Simulation summary

## tungsten diselenide, W PKA, 2H polytype, bonded to 6 Se, 150-atom supercell at 0 K, r2SCAN+rVV10 lattice, recoil along [-1 0.52 0.48 0.11], 36° off a bond direction, passing 0.9 Å from the W atom 3.2 Å ahead, single trajectory at 51.4 eV recoil
r2SCAN results
remark: not checked against measurements
stored energy of the relaxed damage: 6.86 eV

## tungsten disulfide, W PKA, 2H polytype, bonded to 6 S, 150-atom supercell at 0 K, r2SCAN+rVV10 lattice, recoil along [-1 0.52 0.48 0.11], 36° off a bond direction, passing 0.9 Å from the W atom 3.0 Å ahead, single trajectory at 35.7 eV recoil
RPBE on r2SCAN geometries results
remark: not checked against measurements; run without spin, though a magnetic state lies lower
stored energy of the relaxed damage: 8.22 eV